DFT results

Compound  Symmetry  Case  Method  Result
tetragonal Lu3 N1 Zn1  P4/mmm  -  SevenNet-0 (machine-learned potential)  atomic volume 19.3 Å3/atom
C3H6N8  P-1  at 1 GPa  DD-RSH-CAM  calculated direct gap E$_g$,dir 7.033 eV